DFT results

| formula | symmetry | system | theory | remark | heat of formation [eV/atom] |
|---|---|---|---|---|---|
| Zr4V3N7 | R3m, rhombohedral | - | SOGGA11 | doubtful: it includes the strain energy of another functional's geometry | -1.44 |
| Rh5Pt4 | I4/mmm | - | HSE06 hybrid DFT | doubtful: it includes the strain energy of another functional's geometry | -0.01 |
| Mo2SeTe3 | Cm, monoclinic | two-dimensional crystal, thickness 1 layer | r²SCAN+rVV10 | - | -0.33 |
| Mg2ZnBN3 | P63/mmc | - | DFT-LDA | doubtful: it includes the strain energy of another functional's geometry | -0.91 |
| Sc5Al3 | I4/mmm, tetragonal | - | OFR2 | doubtful: it includes the strain energy of another functional's geometry | -0.35 |
| LaIr2GeSi | I4mm, tetragonal | - | vdW-DF3-opt2 | doubtful: it includes the strain energy of another functional's geometry | -0.90 |
| Rh3Ga | I4/mmm, tetragonal | - | r2SCAN meta-GGA | - | -0.35 |
| GdCuO3 | Pnma | - | DFT (PBEsol) | - | -2.06 |
| Mg2TeCl2 | R-3m, rhombohedral | - | rVV10 | - | -1.49 |
| beta-Li3TaO4 | C2/c, monoclinic | - | DFT (PBEsol) | - | -2.56 |
| IrNiSn4 | P4/mmm, tetragonal | - | BEEF-vdW | doubtful: it includes the strain energy of another functional's geometry | -0.17 |
| Ta3Ni4 | I4/mmm, tetragonal | - | MACE-MPA-0 (machine-learned potential) | - | -0.26 |
| Ba4SbBr5 | C2/m, monoclinic | - | HSE06 hybrid DFT | - | -2.17 |
| MoCo5 | P-62m, hexagonal | - | MACE-MPA-0 (machine-learned potential) | - | 0.05 |
| Ta4Pt4SiGe3 | Pm, monoclinic | - | r2SCAN meta-GGA | - | -0.52 |
| Ni2SeS3 | P-3m1 | - | r²SCAN+D3(BJ) | - | -0.40 |